First-principles data

Within PET-OMAD-S (machine-learned potential), Pd5Ga (Pmmn) is found to have a Hill shear modulus of 36.46 GPa, an isotropic Young's modulus in the Voigt–Reuss–Hill (VRH) scheme of 102.4 GPa, a ν (Hill average) of 0.404, a polycrystalline longitudinal sound velocity of 4.423 km s⁻¹, a speed of sound (shear waves, polycrystal) of 1.774 km s⁻¹ and a θ_D from elastic constants of 246.0 K.

Within r2SCAN meta-GGA, Sn6AgCo (R-3, #148) is found to have a minimum optical phonon frequency ω_min at the Γ point (imaginary modes negative) of 34.06 1/cm.

Ga2Ni2Se5 (P-3m1, #164) was studied in rVV10, where its V/N equals 21.7 Å³/atom.

Within DFT (PBEsol), Ni2CoFe2Mn (Pmmm, #47) (in the MnFe2PtNi2 lattice) (remark: doubtful) is found to have a DOS within ~0.2 eV of E_F of 1.181 states/eV per atom.